Computed values

Task: estimate the r2SCAN meta-GGA result for Na2CuCoF6 (P1).
Answer: bipolar splitting 0.33 eV

Task: estimate the r2SCAN meta-GGA result for Co$_3$Sb$_4$O$_6$F$_6$ (I$\bar{4}$3m).
Answer: bipolar splitting 0.00 eV

Q: What does r2SCAN meta-GGA give for Mn2SnS4 (Cmmm)?
A: The bipolar splitting is 0.00 eV.

Q: What does r2SCAN meta-GGA give for spinel CdCr2Se4 (Fd-3m)?
A: The bipolar splitting is 0.00 eV.

Q: What does r²SCAN+U give for AlFe$_4$CoO$_8$ (P$\bar{1}$)?
A: The bipolar splitting is 0.00 eV.

Q: What does r²SCAN+rVV10 give for Cd2MnBr6 (P-31m)?
A: The bipolar splitting is 0.00 eV.